The W_In-V_Ga complex in InGaZnO₄ (IGZO) [P2/m] (Ga and Zn ordered in rows, charge +1, spin 1/2, on the In site with 6 O at a mean 2.19 Å, about C1 symmetry, nucleus: Ga with 5 O at 1.81 to 2.15 Å, 2.15 Å from the atom with the most spin) was studied in r²SCAN on HSE06 geometries (remark: not fully relaxed; the isotropic part lacks core polarization; in a test radical the isotropic part was over 25% off the all-electron value), where its isotropic hyperfine parameter a(⁶⁹Ga) equals -44.8 MHz and its ⁶⁹Ga anisotropic hyperfine parameter b (A∥ = a + 2b) equals -0.99 MHz.
Within PBEsol on HSE06 geometries, Sn on Ga's site next to a vacancy of Ga in wurtzite GaN [P63mc] (charge -1, spin 1/2, about C1 symmetry, nucleus: Ga with 4 N at 1.92 to 1.96 Å, 1.92 Å from the atom with the most spin, the higher in isotropic coupling's size of 2 such) (remark: the isotropic part lacks core polarization) is found to have an isotropic hyperfine parameter a(⁶⁹Ga) of -80.6 MHz and a ⁶⁹Ga anisotropic hyperfine parameter b (A∥ = a + 2b) of 1.18 MHz.